First-principles data

crystal & case & theory & remark & quadrupole coupling C_Q of ¹⁷O [MHz] & field-gradient asymmetry η \\
\hline
a-GaZnO (Ga:Zn = 2:1) & O atom (bonded to 2 Ga and 1 Zn; 2.83 Å from the defect) at an O vacancy holding one H (charge +1; as H on metal; the missing O was bonded to 2 Ga and 1 Zn; nearest metals Ga at 1.6 Å, Zn at 2.4 Å, Ga at 2.4 Å, Ga at 3.1 Å and Ga at 3.1 Å) & DFT-r2SCAN & such values missed their lab check; a learned potential made the glass & 5.89 & 0.36 \\